Calculated properties

At the r2SCAN level, an O atom (bonded to 1 In, 1 Ga and 1 Zn; to 2 In, 1 Ga and 1 Zn without the defect; 3.22 Å from the defect) at an O vacancy (charge +2; the missing O was bonded to 2 In and 2 Zn; nearest metals In at 2.2 Å, Zn at 2.5 Å, Zn at 2.5 Å, Zn at 2.9 Å and Zn at 3.2 Å) in non-crystalline In–Ga–Zn oxide with [In]:[Ga]:[Zn] = 5:1:6 (remark: not checked against measurements; a learned potential made the glass; includes a lasting rearrangement of the glass; without the cell's charged background, about 0.2 eV higher per unit of positive charge; with the core hole its sign may differ) shows an initial-state O 1s binding-energy shift (relative to its element's mean in the defect-free film) of 0.04 eV and an initial-state O 1s binding-energy shift (relative to the same atom without the defect) of -0.07 eV.